Formula & Space group & System & Functional & Remark & Highest zone-center phonon frequency [cm⁻¹] \\
\hline
F & Cmce, #64 & pressure: 2 GPa & rVV10 & without LO-TO splitting & 861 \\